Calculated properties

Crystal & Case & Functional & Remark & Hf 4f7/2 BE (vs. E$_{vac}$ of the adsorbate-free surface, one-point calibration to experiment) [eV] \\
\hline
hydroxylated monoclinic HfO$_2$(-111) surface (2.3 terminal OH/nm², 2.3 bridging OH/nm²) & surface Hf atom (bonded to 6 O, and to N of the adsorbate; 1.5 Å below the adsorbate-free surface's top heavy atom) beside intact adsorbed HNEt2, areal coverage of 0.76 per square nanometer & r2SCAN ΔSCF on r2SCAN+rVV10 geometries & its lab check passed, but had no case like this; its calibration, in a metal, may not carry over; less sure for a transition metal in a compound & 21.49 \\